[SevenNet-0+D3(BJ) (machine-learned potential)] monoclinic zinc cadmium tantalum nitride ZnCdTaN₃ (space group Cm, no. 8): mean atomic volume = 14 A^3/atom